Computed values

According to r²SCAN, the (010) ZrGa2 surface (Cmmm) (12.8 Å thick) has a mean distance to the nearest neighbour of 2.786 Å, a distance between the film's outermost nuclei of 10.85 Å and a shortest distance between two atoms of 2.747 Å. According to HSE06, the (100) Zn3Se2Te surface (I-4m2) (4.1 Å thick) has a mean distance to the nearest neighbour of 2.421 Å, a distance between the film's outermost nuclei of 3.098 Å and a shortest distance between two atoms of 2.377 Å. At the PBEsol level, the (0001) surface of Sc2Te3 (R-3c) (9.9 Å film) shows a mean distance to the nearest neighbour of 2.854 Å, a distance between the film's outermost nuclei of 6.726 Å and a shortest distance between two atoms of 2.811 Å. At the r²SCAN level, the (110) Ti5Te4 surface (I4/m) (7.1 Å thick) shows a mean distance to the nearest neighbour of 2.710 Å, a distance between the film's outermost nuclei of 4.866 Å and a shortest distance between two atoms of 2.651 Å. At the r²SCAN level, the (11-20) ordered Hg0.2Zn0.8S0.4Te0.6 surface (R3m) (6.2 Å thick) shows a mean distance to the nearest neighbour of 2.436 Å, a distance between the film's outermost nuclei of 5.179 Å and a shortest distance between two atoms of 2.259 Å. At the r²SCAN level, the (100) CoPt2Ni surface (I4/mmm) (7.5 Å thick) shows a mean distance to the nearest neighbour of 2.579 Å, a distance between the film's outermost nuclei of 5.718 Å and a shortest distance between two atoms of 2.568 Å. According to PBEsol, a slab model of the (010) surface of BiSb3Te6 (thickness ≈ 8 Å, indices referred to the ordered cell, S substituted for the outermost Te) has a mean distance to the nearest neighbour of 2.807 Å, a height between the outermost atoms of 7.043 Å and a distance from a replaced site to the nearest atom of the rest of the film of 2.560 Å. At the HSE06 level, the (0001) surface of Rb2KAs (P63/mmc) (10.7 Å film) shows a mean distance to the nearest neighbour of 3.539 Å, a distance between the film's outermost nuclei of 9.173 Å and a shortest distance between two atoms of 3.413 Å. According to r²SCAN, the (11-20) YPd2ZnGa2 surface (P-3m1) (6.4 Å thick) has a mean distance to the nearest neighbour of 2.609 Å, a distance between the film's outermost nuclei of 4.616 Å and a shortest distance between two atoms of 2.453 Å. At the HSE06 level, the (010) surface of In2AlAs2Sb (Cm) (8.6 Å film) shows a mean distance to the nearest neighbour of 2.548 Å, a distance between the film's outermost nuclei of 7.347 Å and a shortest distance between two atoms of 2.423 Å. At the PBEsol level, the (001) PtPS surface (P2_13) (8.7 Å thick) shows a mean distance to the nearest neighbour of 2.230 Å, a distance between the film's outermost nuclei of 7.121 Å and a shortest distance between two atoms of 2.130 Å. According to r²SCAN, the (110) Ca2LaY surface (P4mm) (5.3 Å thick) has a mean distance to the nearest neighbour of 3.501 Å, a distance between the film's outermost nuclei of 2.841 Å and a shortest distance between two atoms of 3.338 Å. According to PBEsol, a slab model of the (001) surface of TiTa2Ge6 (~14 Å slab cut parallel to {0001} of the hexagonal parent structure, with Mo occupying the outermost Ta sites) has a mean distance to the nearest neighbour of 2.589 Å, a height between the outermost atoms of 11.47 Å and a distance from a replaced site to the nearest atom of the rest of the film of 2.482 Å. According to PBEsol, the (001) perovskite GdVO3 surface (10.5 Å thick) (remark: not the ground state) has a mean distance to the nearest neighbour of 2.014 Å, a distance between the film's outermost nuclei of 9.580 Å and a shortest distance between two atoms of 1.887 Å. At the PBEsol level, a slab model of the (100) surface of Ta4WC5 (t_film ≈ 14 Å, surface ∥ parent {211}_cubic, outermost Ta → Hf) shows a mean distance to the nearest neighbour of 2.137 Å, a height between the outermost atoms of 12.43 Å and a distance from a replaced site to the nearest atom of the rest of the film of 2.137 Å. At the r²SCAN level, the (11-20) CuPt-ordered InP0.5As0.5 surface (4.2 Å thick) shows a mean distance to the nearest neighbour of 2.521 Å, a distance between the film's outermost nuclei of 2.780 Å and a shortest distance between two atoms of 2.487 Å. At the r2SCAN+rVV10 level, an isolated sheet of CoSeBr (C2/m) (3L) shows a mean distance to the nearest neighbour of 2.370 Å, a height between the outermost atoms of 14.61 Å and a mean spacing of the layers of 5.891 Å. According to r²SCAN, the (010) CaY2Te3 surface (Immm) (6.1 Å thick) has a mean distance to the nearest neighbour of 3.084 Å, a distance between the film's outermost nuclei of 3.797 Å and a shortest distance between two atoms of 3.064 Å. At the HSE06 level, the (100) ordered In0.8Al0.2Sb surface (I-4m2) (4.6 Å thick) shows a mean distance to the nearest neighbour of 2.743 Å, a distance between the film's outermost nuclei of 3.202 Å and a shortest distance between two atoms of 2.615 Å. At the PBEsol level, a slab model of the (110) surface of yttrium disilicide (YSi2) (thickness of about 8 Å, with substitution of the outermost Y by Lu) shows a mean distance to the nearest neighbour of 2.541 Å, a height between the outermost atoms of 6.971 Å and a distance from a replaced site to the nearest atom of the rest of the film of 2.802 Å. According to r²SCAN, the (110) CsBiN surface (C2/m) (9.2 Å thick) has a mean distance to the nearest neighbour of 2.495 Å, a distance between the film's outermost nuclei of 8.517 Å and a shortest distance between two atoms of 1.117 Å. According to r²SCAN, the (10-11) AlB2-type uranium diboride surface (11.0 Å thick) has a mean distance to the nearest neighbour of 2.030 Å, a distance between the film's outermost nuclei of 9.230 Å and a shortest distance between two atoms of 1.724 Å. At the r²SCAN level, the (100) surface of BaCaCuO3 (C2/m) (12.4 Å film) shows a mean distance to the nearest neighbour of 2.127 Å, a distance between the film's outermost nuclei of 10.18 Å and a shortest distance between two atoms of 1.909 Å. According to PBEsol, the (010) Ta2W2C3Si surface (C2/m) (4.6 Å thick) has a mean distance to the nearest neighbour of 2.154 Å, a distance between the film's outermost nuclei of 3.828 Å and a shortest distance between two atoms of 2.077 Å.